First-principles data

Q: What does rev-vdW-DF2//r2SCAN+rVV10 give for the etch step (*O)SiF3 + HF(g) + NH3(g) → *OH + NH3(g) + SiF4(g) (HF breaking the last Si-O back bond, with NH3 as the proton's relay; once the site has reacted with 2 HF) on amorphous SiO2 with 1.4 free OH per nm² (at the Si that starts bonded to F at 1.56, F at 1.57, F at 1.58 and O at 1.59 Å, whose 1.59 Å bond breaks, 1.45 nm² cell) (remark: r2SCAN+rVV10 missed its lab check on barriers; a barrierless path may exist; a higher saddle may lie on the way; one patch of a glass that a learned potential made; one site of one small amorphous model; the saddle covers only a later part of the step; the surface is metastable, as it has a lower form)?
A: The activation energy relative to the start of the reaction path is 0.35 eV, the transition-state energy relative to the separated reactants is -1.09 eV and the maximum energy increase from any state to any later state along the reaction path, counting desorption is 1.38 eV.

Task: estimate the HSE06-D3(BJ)//r2SCAN+rVV10 result for the reaction H* + H* → H2(g) (recombinative desorption; both atoms leave one Si atom) with both atoms from the first of two neighbouring top atoms that aren't dimerised (SiH-H and SiH-H) on H-covered Si(001)-2×1, strained by −1.5% in its plane (2.29 nm² cell) (remark: r2SCAN+rVV10 missed its lab check on barriers; a higher saddle may lie on the way).
Answer: energy barrier 1.83 eV and reverse barrier height with respect to the products in their adsorbed state 0.00 eV